Calculated properties

According to transition-state theory on r2SCAN+rVV10, the reaction SiH3(nBu) → SiH2(nBu)* + H* (SiH3(nBu) = butylsilane) on bare (111) face of copper (0.88 nm² supercell, gas pressure 10 Pa) (remark: this method missed its lab check on sticking probabilities; assumes that the H is carried off; no saddle was found) has a log10 of the net turnover frequency in s⁻¹ at 150 °C, neglecting competing reactions of 4.4, a log10 of the net turnover frequency in s⁻¹ at 250 °C, neglecting competing reactions of 4.4, a log10 of the net turnover frequency in s⁻¹ at 350 °C, neglecting competing reactions of 4.4 and a log10 of the net turnover frequency in s⁻¹ at 450 °C, neglecting competing reactions of 4.3.
At the rev-vdW-DF2 level, the reaction cod* → cyclo[CH2CH2CHCHCH2CHCHCH]* + H* on Rh(211) (cod: 1,5-cyclooctadiene) shows a breaking C-H bond distance at the TS of 1.37 Å, an imaginary frequency of the transition state (magnitude, rigid slab) of 560 cm^-1, a net charge on the adsorbate at the saddle point (Bader partitioning) of -0.09 e and a change in forward activation energy on including zero-point energy of -0.14 eV.
At the rev-vdW-DF2 level, the reaction 1/2 [IrCl3]2(g) + 1/2 (CH3)2NNH2(g) → Ir(s) + HCN(g) + 3 HCl(g) (remark: this method missed its lab check, putting depositions too far uphill) shows an electronic energy of reaction of -0.39 eV, a Gibbs reaction energy at 200 °C, all gases at 1 bar each of -2.78 eV, a Gibbs reaction energy at 300 °C, all gases at 1 bar each of -3.20 eV and a Gibbs reaction energy at 400 °C, all gases at 1 bar each of -3.62 eV.
According to DFT (r2SCAN), wurtzite AlN alloyed with Zn and Hf at 16.7% and 16.7% of the cation sites, respectively (film orientation (0001), 0% biaxial strain, Al32Zn8Hf8N48 simulation cell, one quasi-random structure) (remark: the same calculation in r2SCAN+rVV10 missed its lab check) has an ordinary component of the high-frequency dielectric tensor, E ⊥ c of 5.03 and a high-frequency dielectric constant parallel to the c axis of 5.26.
At the CCSD(T)//PBE0-D3(BJ) level, the gas-phase reaction Sb(NEtMe)3 + NH3 → Sb(NH2)(NEtMe)2 + HNEtMe (remark: not checked against measurements; the barrier from the reactants' complex may be much higher) shows a single-step enthalpy barrier at 298 K from separated reactants of 76.9 kJ/mol.
At the RPBE//rev-vdW-DF2 level, MoHCl3 adsorbed on the Mo (110) facet (remark: the same calculation in rev-vdW-DF2 missed its lab check; some starts fell apart, so it may be short-lived) shows an E_f [reference phases: Mo(s), HCl(g), H2(g)] of -3.59 eV.
At the DFT (r2SCAN) level, substitutional Cl at the O site in a-InGaZnO with In:Ga:Zn = 2:1:1 (O site whose first coordination shell was Ga, Ga, Zn and In at 1.86, 1.88, 2.10 and 2.14 Å, respectively) (remark: a learned potential made the glass; not checked against measurements; one site in one model) shows a reaction energy Er for occupying the vacant O site from ½Cl2 (charge state going from 0 to +1, electron chemical potential at the CBM, negative if downhill) of -1.74 eV and a reaction energy Er for occupying the vacant O site from ½Cl2 (charge state going from +2 to +1, electron chemical potential at the CBM, negative if downhill) of -1.49 eV.
According to ωB97X-D3(BJ), the gas-phase reaction H2O + cyclo[OSiH2OSiH2OSiH2] → HOSiH2OSiH2OSiH2OH (second reactant: a molecular model of a siloxane ring of three Si; surface modeled: silica) has a product H-O distance for the bond that was broken of 1.94 Å, a Mayer bond index for the cleaved H-O bond in the product of 0.04, a newly formed H–O bond distance in the product of 0.97 Å, a Mayer bond order of the new H-O bond in the product of 0.91, a newly formed Si–O bond distance in the product of 1.66 Å and a Mayer bond order of the new Si-O bond in the product of 1.13.
At the DFT (r2SCAN) level, an In atom (bonded to 6 O; to 5 O without the defect; 3.42 Å from the defect) at an O vacancy (charge 0; the missing O was bonded to 3 In and 1 Ga; nearest metals Ga at 1.5 Å, In at 1.8 Å, In at 2.4 Å, In at 3.3 Å and Ga at 3.3 Å) in amorphous In-Ga oxide (In:Ga = 3:1) (remark: not checked against measurements; a learned potential made the glass; with the core hole its sign may differ) shows an initial-state contribution to the In 1s binding energy shift from the average over In atoms in the defect-free film of -0.16 eV and an In 1s binding energy shift without final-state effects, relative to the same atom in the absence of the defect of -0.12 eV.
At the scalar-relativistic r2SCAN level, the isolated neutral Na–Mn diatomic system (lowest-lying state found, measured from the free-atom dissociation limit) (remark: not checked against measurements) shows a V(r = 1.6 Å) of 5.406 eV, a V(r = 1.8 Å) of 2.859 eV, a V(r = 2 Å) of 1.522 eV, a V(r = 2.2 Å) of 0.778 eV, a V(r = 2.4 Å) of 0.380 eV and a V(r = 2.6 Å) of 0.041 eV.
At the CCSD(T)//ωB97X-D3(BJ) level, the exchange reaction GeCl4(g) + Al(CH3)3(g) → GeCl3CH3(g) + Al(CH3)2Cl(g) (remark: not checked against measurements; its basis overbinds saddles with such heavy atoms, so the barrier is probably too low) shows an enthalpy of the singlet transition state relative to the separated reactants at 298 K of 51.8 kJ/mol.
At the r2SCAN+rVV10 level, a freestanding polar orthorhombic (Pmn2_1) HfO2 (100) slab with 7 cation layers (indexed with a = 3.4 Å, b = 5.1 Å, c = 3.8 Å, no adsorbates) (remark: not checked against measurements; it may have no barrier to the lower form; only metastable) shows a mean surface M–(μ_2-O) bond distance of 2.01 Å, an average Bader charge of surface O_2c of -1.29 e, a mean surface M–(μ_3-O) bond distance of 2.14 Å and an average Bader charge of surface O_3c of -1.33 e.